Formula; Symmetry; Method; Remark; Hole effective mass (harmonic mean over directions) [mₑ]
Hf2ZrPbO8; P-42m; WC; doubtful; 1.635